Computed values

compound & symmetry & system & method & remark & average electron effective mass [m₀] & observed \\
\hline
TiSrO$_{3}$ & #160 & - & DFT (PBE) & - & 0.82 & TiSrO3 (phase not stated): electron mass = 5.1 m_e (7.5e+19 carriers per cm³, 4.2 K, density-of-states, all ellipsoids, n-type hydrogen-reduced, magnetic susceptibility) \\
PdCs$_{2}$F$_{6}$ & #225 & -2% uniaxial strain parallel to [111] & SCAN & - & 3.16 & - \\
SnZrS$_{4}$ & - & 2D sheet, in-plane strain: -1%, biaxial & DFT (PBE) & doubtful: the gap is so narrow that the bands may be inverted & 0.35 & - \\
InAlN2 & P3m1 & - & DFT (LDA) & - & 0.16 & - \\
cubic SnK$_{2}$Cl$_{6}$ & - & - & MS2 & - & 0.48 & - \\
GaAl3P2As2 & Pm & +2.4% uniaxial strain along [001] & GLLB-SC & - & 0.28 & - \\
MgSiO$_{3}$ & #12 & biaxially strained by +2% in the (001) plane, cell otherwise fixed & DFT (PBEsol) & - & 0.37 & - \\
Al$_{2}$Ga$_{2}$SbAs$_{3}$ & #42 & shear strain of +5.4% between the [001] and [010] directions & WC & - & 0.13 & - \\
PtK$_{2}$C$_{2}$ & #164 & +1% (0001) biaxial strain & DFT (PBE) & - & 0.27 & - \\
GeO2 & P6422 & - & DFT (PBEsol) & - & 0.38 & - \\
Ti$_{2}$CdNiO$_{6}$ & #146 & - & WC & doubtful & 4.65 & - \\
CaCd2As2 & P-3m1 & -1% biaxial strain in the (0001) plane & PBEsol+D3 & - & 0.05 & - \\